Formula & Case & Theory & Remark & Net spin on the atom (in its Voronoi cell) [electrons] \\
\hline
monoclinic HfO2 & Tc on Hf's site, charge 0, spin 3/2, about C1 symmetry, nucleus: Tc with 6 O at 1.93 to 2.16 Å, part of the defect and with the most spin & PBEsol on HSE06 geometries & - & 2.275 \\
4H-SiC & titanium–chlorine complex (TiSi–ClC), 4H polytype, charge 0, spin 1/2, on the quasi-cubic site of C and the quasi-cubic site of Si, about Cs symmetry, nucleus: Si with 3 C at 1.82 to 1.84 Å and 1 Cl at 2.24 Å, 3.84 Å from the atom with the most spin, mean of 2 alike & DD-PBE0 on HSE06 geometries & the ground state is unsure & 0.011 \\